formula	system	theory	remark	quadrupole coupling C_Q of ¹¹⁵In [MHz]
amorphous indium gallium zinc oxide with an atomic ratio of In:Ga:Zn = 10:1:1	In atom (bonded to 5 O; to 6 O without the defect; 2.62 Å from the defect) at an O vacancy holding two H (charge +2; as one H on metal and a hydroxyl; the missing O was bonded to 3 In and 1 Zn; nearest metals In at 1.9 Å, In at 2.3 Å, Zn at 2.6 Å, In at 2.8 Å and In at 3.4 Å)	HSE06 on r²SCAN geometries	such values missed their lab check, which had only other elements; a learned potential made the glass	326